compound; theory; remark; result
body-centered tetragonal In(110)/InSe(0001) [P6₃/mmc]; r²SCAN+rVV10; this method failed a lab check: work of separation; work of separation 0.321 J m⁻²
I4/mmm In(001) on Fm-3m Rb2PtCl6(100), fit 3; r²SCAN+rVV10; this method failed a lab check: work of separation; work of separation 0.180 J m⁻²
P6/mmm HfB2(0001) on Fm-3m K2Se(111); r²SCAN+rVV10; this method failed a lab check: work of separation; work of separation 0.655 J m⁻²
Fm-3m BaO(100) on Pca21 Bi2MoO6(110), fit 2; r²SCAN+rVV10; -; "work of separation 0.813 J m⁻²; closest atomic contact across the interface 2.10 Å; interface dipole -1.66 eV"